Calculated properties

When Nb₇P₄ (space group C2/m) is calculated with r2SCAN meta-GGA, the niobium 4d occupation number per atom is 4.4, the centroid of the occupied Nb 4d PDOS (E_F = 0) is -2.98 eV, the phosphorus 3p occupation number per atom is 3.5 and the centroid of the occupied P 3p PDOS (E_F = 0) is -4.99 eV.
We ran r2SCAN meta-GGA on Y₃Al (space group P6₃/mmc) and found that its average partial charge on yttrium by Bader partitioning is 0.86 e and its average partial charge on aluminum by Bader partitioning is -2.32 e.
When RbHg₂BSe₄ (space group I222) is calculated with r²SCAN+rVV10, the formation energy relative to the convex hull is 26 meV per atom, the E_coh is 2.92 eV per atom, the mass density is 6.36 g cm⁻³ and the formation energy per atom including spin-orbit coupling is -0.498 eV per atom.
We ran r2SCAN meta-GGA on Hf₂ZnAl₅ (space group Pbam) and found that its Hf 5d PDOS at E_F (states/eV/Hf atom) is 0.49, its Zn 3d PDOS at E_F (states/eV/Zn atom) is 0.012 and its Al 3p PDOS at E_F (states/eV/Al atom) is 0.14.
When Ti3Te (space group P21/m) is calculated with r2SCAN meta-GGA, the magnetic moment is 0.0 μ_B/atom.
When PtZn₅ (space group P6̄2m) is calculated with r2SCAN meta-GGA, the bare conduction-electron plasma energy E_p is 7.57 eV, the unscreened plasma energy (minimum over polarisation directions) is 7.08 eV, the position of the lowest plasmon resonance is 14.52 eV, the plasmonic FOM (−Re ε/Im ε) at 633 nm is 0.69, the percentage of solar radiation absorbed by an opaque slab is 29 % and the visible transmittance T_vis at a film thickness of 10 nm is 27 %.
We ran r²SCAN+rVV10 on Sr₂IrAl (space group R3m) and found that its Sr 4d PDOS at E_F (states/eV/Sr atom) is 0.54, its Ir 5d PDOS at E_F (states/eV/Ir atom) is 0.33 and its Al 3p PDOS at E_F (states/eV/Al atom) is 0.42.
We ran r2SCAN meta-GGA on AgTi₃S₆ (space group P3̄1c) and found that its silver 4d occupation number per atom is 9.7, its centroid of the occupied Ag 4d PDOS (E_F = 0) is -4.26 eV, its titanium 3d occupation number per atom is 2.7, its centroid of the occupied Ti 3d PDOS (E_F = 0) is -3.64 eV, its sulfur 3p occupation number per atom is 4.6 and its centroid of the occupied S 3p PDOS (E_F = 0) is -3.78 eV.
When LaNiPO (space group P4/nmm) is calculated with r2SCAN meta-GGA, the real part of the dielectric function at 633 nm is 3.7 and the imaginary part of the dielectric constant at a wavelength of 633 nm is 4.7.
We ran r2SCAN meta-GGA on ordered TiCuGe₀.₅Si₀.₅As (space group P4̄m2) and found that its principal EFG component V_zz at the Ti site is -0.26 ×10²¹ V/m², its asymmetry parameter η of the Ti EFG tensor is 0.55, its Ti quadrupolar coupling constant C_Q (absolute value) is 1.53 MHz, its highest Ti NQR frequency is 0.318 MHz, its principal EFG component V_zz at the Ge site is -9.28 ×10²¹ V/m² and its asymmetry parameter η of the Ge EFG tensor is 0.00.
We ran r2SCAN meta-GGA on SmDy₂YN₄ (space group P2/m) and found that its electron DOS effective mass is 0.50 mₑ, its effective density of states in the conduction band at room temperature is 8.8e+18 cm⁻³, its energy separation to the next conduction band is 0.00 eV, its hole eff. mass is 0.49 mₑ, its hole DOS mass m_dh is 1.0 mₑ and its effective density of states in the valence band at room temperature is 2.6e+19 cm⁻³.
We ran r²SCAN + SOC on ordered MgSe₀.₅S₀.₅ (space group P3m1) and found that its Δ_SO is 0.30 eV, its valence-band spin-splitting energy is 0.00 meV and its spin-splitting energy ΔE (CB) is 0.00 meV.
When LiPt2Al (space group I4/mmm) is calculated with r2SCAN meta-GGA, the absorption cross section per unit volume of a small sphere in water from 400 to 700 nm is 19 μm²/μm³ and the absorption cross section per unit volume of a small sphere in water from 700 to 1350 nm is 4.4 μm²/μm³.
We ran r²SCAN+rVV10 shifted to the HSE06 gap on ordered Rb₀.₅Na₀.₅Br (space group R3̄m) and found that its static refractive index n(0) is 1.65, its electronic dielectric constant is 2.73, its real refractive index (589 nm) is 1.68, its long-wavelength Δn is 0.007, its birefringence at 589 nm is 0.008 and its V_d is 37.
When K₃VBr₆ (space group R3̄c) is calculated with HSE06 hybrid DFT, the calculated bandgap energy is 2.9 eV.
When Sr5Pt2Ag2 (space group Cmce) is calculated with r2SCAN meta-GGA, the volume per atom is 31 Å³ per atom.
We ran r2SCAN meta-GGA on Na₄CaU₃N₈ (space group R3̄m) and found that its m_h* (ab plane) is 1.1 mₑ.
We ran r²SCAN+rVV10 on C13H8F2N4S (space group C2/c) and found that its average partial charge on carbon by Bader partitioning is 0.19 e, its average partial charge on hydrogen by Bader partitioning is 0.11 e, its average partial charge on nitrogen by Bader partitioning is -0.45 e, its average partial charge on sulfur by Bader partitioning is -0.11 e and its average partial charge on fluorine by Bader partitioning is -0.69 e.
When BaIr₆Al₁₂ (space group R3̄m) is calculated with r2SCAN meta-GGA, the principal EFG component V_zz at the Ba site is 4.94 ×10²¹ V/m², the asymmetry parameter η of the Ba EFG tensor is 0.00, the Ba quadrupolar coupling constant C_Q (absolute value) is 28.2 MHz and the highest Ba NQR frequency is 14.1 MHz.
When Cs₃Pu(PO₄)₂ (space group C2/m) is calculated with r2SCAN meta-GGA, the magnetic moment is 0.4 μ_B/atom.
When Mn₅Ir (space group C2/m) is calculated with r2SCAN meta-GGA, the average atomic basin volume of manganese from Bader analysis is 12.7 Å^3 and the average atomic basin volume of iridium from Bader analysis is 21.4 Å^3.
When Sr₂MgAu₃Zn₄ (space group P4̄m2) is calculated with r2SCAN meta-GGA, the ρ × λ (worst axis) is 28.4 ×10⁻¹⁶ Ω m².
We ran r²SCAN+rVV10 on C₁₀H₁₈Cl₄N₄O₂W (space group C2/c) and found that its E_form is -0.3 eV per atom.
When La2Cu3InGa4 (space group P-4m2) is calculated with r2SCAN meta-GGA, the interband part of Im ε(ω) at a photon energy of 3 eV is 12 and the interband part of Im ε(ω) at a photon energy of 5 eV is 9.1.